First-principles data

Within HSE06 ΔSCF on r2SCAN geometries, a Zn atom (neighbours O at 1.94, 1.95 and 2.02 Å; H at 1.77 Å; nearest metal Zn at 2.70 Å; 1.77 Å from the defect) at an O vacancy holding one H (charge +1; as H on metal; the missing O was bonded to 4 Zn; nearest metals Zn at 1.9 Å, Zn at 1.9 Å, Zn at 2.1 Å, Zn at 2.6 Å and Zn at 3.2 Å) in indium zinc oxide (amorphous, 1 In per 5 Zn) (remark: not checked against measurements; a learned potential made the glass; without the cell's charged background, about 0.2 eV higher per unit of positive charge) is found to have a Zn 2p XPS binding energy shift vs. the mean over Zn atoms in the defect-free film of 0.72 eV.